Simulation summary

## La2NiIr3Sb4 in No. 115
r2SCAN results
unscreened Drude plasma frequency ħω_p: 3.56 eV
lowest bare plasma energy over all polarisations: 2.42 eV
lowest bulk plasmon energy: 15.77 eV
solar absorptivity of the opaque material: 49 %
VLT (10 nm film): 35 %
spectral width of the hyperbolic regime: 0.00 eV